Computed values

silicon vacancy (V_Si) in the vicinity of the Si(001)-Si₂N₂O interface, 3.5 Å into the Si from interface 1, at a site bonded to 4 Si
functional: TASK
remark: one site in one model; one charge is only metastable; a broken-symmetry spin state; the same calculation in HSE06 missed its lab check
energy of the +1/0 charge transition level above the valence-band maximum of silicon: -0.21 eV

P replacing the dangling-bond Si (backed by two Si and one O) near HfSiO₄ on Si(001), 0.7 Å into the Si from interface 1, the upper (001) face of Si against HfSiO4
functional: HISS
remark: one site in one model; one charge is only metastable; the same calculation in HSE06 missed its lab check
energy of the 0/-1 charge transition level above the valence-band maximum of silicon: 2.07 eV
energy of the 0/-2 charge transition level above the valence-band maximum of silicon: 1.82 eV
energy of the -1/-2 charge transition level above the valence-band maximum of silicon: 1.56 eV

a Si vacancy near the interface of SiO2 on Si(111), 8.0 Å into the Si from interface 1, at a site bonded to 4 Si
functional: TASK
remark: one site in one model; one charge is only metastable; the same calculation in HSE06 missed its lab check
energy of the +2/+1 charge transition level above the valence-band maximum of silicon: -0.47 eV
energy of the +1/0 charge transition level above the valence-band maximum of silicon: -0.24 eV

O vacancy with added H near the HfO₂/Si(001) interface, 6.5 Å into the amorphous HfO2 from interface 1, the upper (001) face of Si against HfO2
functional: TASK
remark: one site in one model; a metastable level in HSE06; the passivant doesn't stay bonded at the defect; an unsure charge correction; its depth differs with its charge; the same calculation in HSE06 missed its lab check
energy of the +3/+2 charge transition level above the valence-band maximum of silicon: 0.62 eV

near-interfacial nitrogen vacancy in the Si₃N₄/Si(001) system, 0.3 Å into the amorphous Si3N4 from interface 1
functional: r2SCAN meta-GGA
remark: one site in one model; one charge is only metastable; a nearby site is lower; a lower state of another sort isn't counted; the carrier is trapped on other atoms nearby; the defect moves or rebonds away from this site; the same calculation in HSE06 missed its lab check
energy of the +1/0 charge transition level above the valence-band maximum of silicon: -0.28 eV

interstitial Si near the interface of Si4O5N2 on Si(001), 0.3 Å into the amorphous Si4O5N2 from interface 1, bonded to 1 N + 3 Si at charge +2, bonded to 1 O + 2 Si at charge -2
functional: TASK
remark: one site in one model; one charge is only metastable; includes a wider rearrangement of the stack; a charge may be bound only by the small cell; the same calculation in HSE06 missed its lab check
energy of the 0/-1 charge transition level above the valence-band maximum of silicon: 2.39 eV

an O vacancy near the interface of Hf0.5Zr0.5O2/SiO2 on Si(001), 2.2 Å into the amorphous SiO2 from interface 4, the lower (001) face of Si against SiO2, at a site bonded to 2 Si
functional: r2SCAN meta-GGA
remark: one site in one model; one charge is only metastable; the same calculation in HSE06 missed its lab check
energy of the +1/0 charge transition level above the valence-band maximum of silicon: -0.58 eV

O_i near the interfaces of ZrO₂ with a SiO₂ interlayer on Si(001), 0.2 Å into the amorphous SiO2 from interface 3, the second interface of SiO2 with ZrO2, bonded to 1 O + 2 Zr at charge 0, bonded to 2 Zr at charge -2
functional: HSE06 hybrid DFT
remark: one site in one model; one charge is only metastable; the defect moves or rebonds away from this site; not converged with the cell's size; its depth differs with its charge; this method missed its lab check
energy of the 0/-2 charge transition level above the valence-band maximum of silicon: -0.80 eV
CTL (0/-2) depth below the Si CBM: 1.93 eV
0/-2 trap level above the valence band edge of amorphous ZrO₂: 2.49 eV
CTL (0/-2) depth below the a-ZrO₂ CBM: 2.57 eV
0/-2 trap level above the valence band edge of amorphous SiO₂: 3.04 eV
CTL (0/-2) depth below the a-SiO₂ CBM: 4.43 eV

H_i in the interfacial region of Al₂O₃ on Si(001), 1.0 Å into the amorphous Al2O3 from interface 2, the lower (001) face of Si against Al2O3, bonded to 1 O at charge +1, bonded to 1 Si at charge -1
functional: HSE06 hybrid DFT
remark: one site in one model; one charge is only metastable; its rebonding leaves an atom further out short of a bond; its depth differs with its charge; this method missed its lab check
energy of the 0/-1 charge transition level above the valence-band maximum of silicon: -0.36 eV
CTL (0/-1) depth below the Si CBM: 1.48 eV
0/-1 trap level above the valence band edge of amorphous Al₂O₃: 2.99 eV
CTL (0/-1) depth below the a-Al₂O₃ CBM: 2.45 eV